| formula | system | method | remark | ¹⁷O quadrupolar coupling constant C_Q [MHz] |
|---|---|---|---|---|
| InGaZnO<sub>4</sub> in the amorphous phase | O atom (bonded to 1 In, 1 Ga and 1 Zn at 1.93 to 2.07 Å), defect-free, quenched sample 5 | r²SCAN with semicore states | such values missed their lab check; a learned potential made the glass; the sign means little, as η is near 1 | 3.11 |